DFT results

Crystal	Case	Theory	Remark	Enthalpy of sublimation at 298 K [kJ/mol]
solid Ga(CH2SiMe3)3 (CH2SiMe3 has SMILES C[Si](C)(C)[CH2-])	P-1 molecular solid, 2 f.u. in each primitive cell, hypothetical packing borrowed from the analogous indium compound	r2SCAN-D4//rev-vdW-DF2	the same calculation in rev-vdW-DF2 missed its lab check on differences between like compounds	91.5
the sublimation 1/2 Mg2(thd)2(dmamp)2(s) → MgC17H33NO3(g)	molecular crystal, space group P-1, 1 formula unit per primitive cell	r2SCAN-D4//rev-vdW-DF2	the same calculation in rev-vdW-DF2 missed its lab check on differences between like compounds	197.1
solid Zr(C13H14)(OMe)(Me) (C13H14 has SMILES CC(C)(c1ccc[cH-]1)c1ccc[cH-]1)	molecular crystal, space group P21/c, Z = 4 in the primitive cell	rev-vdW-DF2	this method missed its lab check on differences between like compounds; this functional's sublimation energies depend on the pseudopotentials	105.8
solid Cr(C5H4Me)2	molecular crystal, space group P21/c, Z = 4 in the primitive cell	r2SCAN+rVV10//rev-vdW-DF2	the same calculation in rev-vdW-DF2 missed its lab check on differences between like compounds	93.4
sublimation 1/2 In2(mmp)2(Me)4(s) → InC7H17O2(g)	molecular crystal, space group P21/c, Z = 2 in the primitive cell	r2SCAN+rVV10//rev-vdW-DF2	the same calculation in rev-vdW-DF2 missed its lab check on differences between like compounds	150.8
the sublimation 1/2 Hf2(C6H15NSi)2(NMe2)4(s) → HfC10H27N3Si(g) (C6H15NSi has SMILES CC(C)(C)[Si](C)(C)[N-2])	molecular crystal, space group P21/c, 2 formula units per primitive cell	rev-vdW-DF2	this method missed its lab check on differences between like compounds; this functional's sublimation energies depend on the pseudopotentials	342.3